{"compound": "monoclinic WNb2TiSe2", "space_group": "#12", "method": "r2SCAN meta-GGA", "enthalpy of formation [eV atom⁻¹]": -0.64}
{"compound": "trigonal AcCa2PBr4", "space_group": "#156", "method": "r2SCAN meta-GGA", "enthalpy of formation [eV atom⁻¹]": -2.13}
{"compound": "orthorhombic BiAlNb6", "space_group": "#51", "method": "r2SCAN meta-GGA", "enthalpy of formation [eV atom⁻¹]": -0.10}
{"compound": "rhombohedral Co3FeSi4", "space_group": "#146", "method": "r2SCAN meta-GGA", "enthalpy of formation [eV atom⁻¹]": -0.43}
{"compound": "hexagonal Be2Pt3Th", "space_group": "#191", "method": "DFT (PBEsol)", "enthalpy of formation [eV atom⁻¹]": -0.94}
{"compound": "Ta3W12MoN24", "space_group": "P-31m", "method": "r2SCAN meta-GGA", "enthalpy of formation [eV atom⁻¹]": -0.71}
{"compound": "BiSb3S6", "space_group": "P21/m", "method": "r²SCAN+rVV10", "enthalpy of formation [eV atom⁻¹]": -0.33}
{"compound": "orthorhombic Cu2Si2S5", "space_group": "#36", "method": "r²SCAN+rVV10", "enthalpy of formation [eV atom⁻¹]": -0.61}
{"compound": "cubic BiPtBa", "space_group": "#216", "method": "r²SCAN+rVV10", "enthalpy of formation [eV atom⁻¹]": -0.57}
{"compound": "K3Nb3O6(BO3)2", "space_group": "Pmc21", "method": "r2SCAN meta-GGA", "enthalpy of formation [eV atom⁻¹]": -2.75}
{"compound": "hexagonal Ge2TaMoN5", "space_group": "#187", "method": "r2SCAN meta-GGA", "enthalpy of formation [eV atom⁻¹]": -0.52}
{"compound": "rhombohedral Ti6N7", "space_group": "#166", "system": "ISPIN = 1", "method": "r2SCAN meta-GGA", "enthalpy of formation [eV atom⁻¹]": -1.68}